First-principles data

compound & space group & theory & average volume per atom [Å3/atom] \\
\hline
hexagonal BaAuO$_{2}$ & P6$_{3}$/mmc & r2SCAN meta-GGA & 23 \\
monoclinic Rb$_{2}$NpI$_{4}$Cl$_{2}$ & C2/m & r2SCAN+U & 41 \\